Computed values

Task: estimate the r2SCAN on r2SCAN+rVV10 geometries result for a Mo atom (in ClMoO2; bonded to 2 O and Cl, and to As of the surface) of the adsorbed product of the step MoO2Cl2 → MoO2Cl* + Cl* on clean InAs(110) slab (coverage 0.64 per nm²) (remark: the product may have lower forms; less sure, as electrons probably drifted into a level that the hole pulls down).
Answer: Bader charge of Mo (with the core hole, counting its charge) 1.68 e and adsorbate's gain of Bader electrons with the core hole (which overstates the charge transfer) 0.97

Q: What does r2SCAN meta-GGA give for Mo diffusion via vacancies in Pd2Si (palladium silicide) in P-62m (on Pd's site, paired with a vacancy of Pd)?
A: The Bader charge of Mo (in the lowest state) is 0.62 e, the magnetic moment of Mo (in the lowest state) is 0 μB, the relaxation volume (in the lowest state) is -5.4 Å³, the shortest Mo-Si distance (in the lowest state) is 2.55 Å and the shortest Mo-Pd distance (in the lowest state) is 2.82 Å.

Task: estimate the r2SCAN on r2SCAN+rVV10 geometries result for a surface Mo atom (bonded to H, O and 10 Mo; 1.1 Å below the adsorbate-free surface's top heavy atom) beside intact adsorbed SiH3(NMe2) on half-monolayer (2×1) phase of O in triply coordinated sites on Mo(110) (coverage 0.89 per nm²) (remark: at best metastable, as a reacted form is lower).
Answer: Bader charge of Mo (ground state) 0.44 e and Bader charge of Mo (with the core hole, counting its charge) -0.01 e

Task: estimate the r2SCAN meta-GGA result for a single interstitial Mo atom in a-GeS2 (charge +1, mean over cells) (remark: a learned potential made the glass; the guest binds to a flaw of the glass in some cells).
Answer: Bader charge of Mo (at the start of migration) 1.40 e, net spin moment (at the start of migration) 3 μB, distance from Mo to its nearest atom (at the start of migration) 2.38 Å and strain energy of the glass (at the start of migration) 2.77 eV

Task: estimate the r2SCAN meta-GGA result for a single interstitial Mo atom in a-Ge2As3Se5 (charge +1, mean over cells) (remark: a learned potential made the glass; the guest binds to a flaw of the glass in some cells).
Answer: Bader charge of Mo (at the start of migration) 1.09 e, net spin moment (at the start of migration) 2 μB, distance from Mo to its nearest atom (at the start of migration) 2.53 Å and strain energy of the glass (at the start of migration) 2.49 eV

Task: estimate the r2SCAN meta-GGA result for the Mo_Hf defect in HfC (hafnium monocarbide) in Fm-3m.
Answer: Bader charge of Mo 1.59 e, magnetic moment of Mo 0 μB, relaxation volume -5.6 Å³ and shortest Mo-C distance 2.26 Å

Task: estimate the r2SCAN meta-GGA result for a single interstitial Mo atom in a-Y2Si2O7 (charge 0, mean over cells' lowest sites) (remark: a learned potential made the glass).
Answer: Bader charge of Mo 1.08 e and net spin moment 3 μB